Simulation summary

[r2SCAN+rVV10] gadolinium- and fluorine-doped TiO2 anatase (1 Gd in place of titanium and 1 F in place of oxygen in 16 formula units), lowest-energy configuration found, zero stress, space group Pm, axes of the ideal anatase cell with a ≤ b (remark: not checked against measurements; functionals give different space groups; includes local shifts around the defects): average a-axis polar displacement of titanium atoms = 0.000 Å, avg. Ti polar shift ∥ b = 0.009 Å, mean Ti polar displacement along the c axis = 0.022 Å